Computed values

1. Cs4BeAs2 in R-3m: PBEsol elastic constant C13 5.81 GPa, elastic constant C33 33.22 GPa, elastic constant C44 4.73 GPa, Poisson's ratio (Hill average) 0.300, longitudinal speed of sound in a polycrystal 2.396 km/s, transverse speed of sound in a polycrystal 1.280 km/s
2. RbK2I3 in P-3m1: vdW-DF2 elastic constant C13 10.03 GPa, elastic constant C33 17.12 GPa, elastic constant C44 10.31 GPa, Poisson's ratio (Hill average) 0.283, longitudinal speed of sound in a polycrystal 2.567 km/s, transverse speed of sound in a polycrystal 1.411 km/s
3. PtAu in R-3m: PBEsol elastic constant C13 179.2 GPa, elastic constant C33 314.9 GPa, elastic constant C44 36.71 GPa, Poisson's ratio (Hill average) 0.388, longitudinal speed of sound in a polycrystal 3.861 km/s, transverse speed of sound in a polycrystal 1.650 km/s
4. Au2AgSn in I-4m2: PBEsol elastic constant C13 106.8 GPa, elastic constant C33 146.2 GPa, elastic constant C44 20.66 GPa, Drude plasma energy (mean over directions) 6.321 eV, Drude plasma energy (in the basal plane) 6.933 eV, Drude plasma energy (along c) 4.871 eV
5. GaAlPSb in P-4m2: PBEsol elastic constant C13 48.26 GPa, elastic constant C33 101.8 GPa, elastic constant C44 45.77 GPa, Poisson's ratio (Hill average) 0.263, Vickers hardness (empirical estimate) 5.618 GPa, longitudinal speed of sound in a polycrystal 5.212 km/s
6. KAlS2 in R-3m: LDA elastic constant C13 33.18 GPa, elastic constant C33 122.9 GPa, elastic constant C44 37.13 GPa, Poisson's ratio (Hill average) 0.251, longitudinal speed of sound in a polycrystal 6.480 km/s, transverse speed of sound in a polycrystal 3.735 km/s
7. SrNiCuGa in R3m: PBEsol elastic constant C13 21.75 GPa, elastic constant C33 97.66 GPa, elastic constant C44 14.50 GPa, Drude plasma energy (mean over directions) 5.463 eV, Drude plasma energy (in the basal plane) 6.370 eV, Drude plasma energy (along c) 2.896 eV
8. NaPbSeCl in R3m: PBEsol elastic constant C13 21.19 GPa, elastic constant C33 39.08 GPa, elastic constant C44 17.20 GPa, Poisson's ratio (Hill average) 0.288, longitudinal speed of sound in a polycrystal 3.027 km/s, transverse speed of sound in a polycrystal 1.653 km/s
9. V2SiO5 in I41/amd: PBEsol elastic constant C13 135.5 GPa, elastic constant C33 235.9 GPa, elastic constant C44 92.25 GPa, largest spin moment on one atom 1.412 μB, Poisson's ratio (Hill average) 0.309, longitudinal speed of sound in a polycrystal 8.889 km/s
10. WRu2Pt in P4/mmm: PBEsol elastic constant C13 250.7 GPa, elastic constant C33 523.3 GPa, elastic constant C44 262.2 GPa, Drude plasma energy (mean over directions) 5.602 eV, Drude plasma energy (in the basal plane) 5.764 eV, Drude plasma energy (along c) 5.262 eV
11. FeCo4Ga3 in P4/mmm: PBEsol elastic constant C13 173.7 GPa, elastic constant C33 252.7 GPa, elastic constant C44 127.9 GPa, largest spin moment on one atom 2.810 μB, Poisson's ratio (Hill average) 0.320, longitudinal speed of sound in a polycrystal 5.859 km/s
12. PtCu2Al in I-4m2: PBEsol elastic constant C13 170.7 GPa, elastic constant C33 233.2 GPa, elastic constant C44 79.98 GPa, Poisson's ratio (Hill average) 0.360, longitudinal speed of sound in a polycrystal 4.837 km/s, transverse speed of sound in a polycrystal 2.261 km/s
13. CaMg2PAs in P3m1: LDA elastic constant C13 31.54 GPa, elastic constant C33 99.48 GPa, elastic constant C44 48.97 GPa, Poisson's ratio (Hill average) 0.212, longitudinal speed of sound in a polycrystal 6.246 km/s, transverse speed of sound in a polycrystal 3.777 km/s
14. Ti3RuCd2 in P4/mmm: PBEsol elastic constant C13 112.5 GPa, elastic constant C33 127.9 GPa, elastic constant C44 70.72 GPa, largest spin moment on one atom 0.532 μB, Poisson's ratio (Hill average) 0.331, longitudinal speed of sound in a polycrystal 4.973 km/s
15. Zn4STe3 in P3m1: PBEsol elastic constant C13 31.40 GPa, elastic constant C33 108.1 GPa, elastic constant C44 20.46 GPa, Poisson's ratio (Hill average) 0.304, longitudinal speed of sound in a polycrystal 3.984 km/s, transverse speed of sound in a polycrystal 2.115 km/s
16. Rb2KTeH in P4/mmm: PBEsol elastic constant C13 7.42 GPa, elastic constant C33 32.16 GPa, elastic constant C44 11.34 GPa, Poisson's ratio (Hill average) 0.206, longitudinal speed of sound in a polycrystal 2.962 km/s, transverse speed of sound in a polycrystal 1.801 km/s